formula  case  theory  remark  ΔE<sub>rxn</sub> (separated reactants → adsorbed products) [eV]
HfO<sub>2</sub> (amorphous, bare surface)  reaction Hf(NMe2)4 → Hf(NMe2)3* + NMe2* (Hf(NMe2)4 = tetrakis(dimethylamido)hafnium) at a full inhibitor layer of aniline (bound by aniline → C6H6N* + H*; 1.7 per nm²), less one molecule per cell,, 1.19 nm² cell  ωB97M-V//r²SCAN+rVV10  not checked against measurements; one patch of a glass that a learned potential made; other bonds change too; the reference layer relaxed to a lower form  -4.29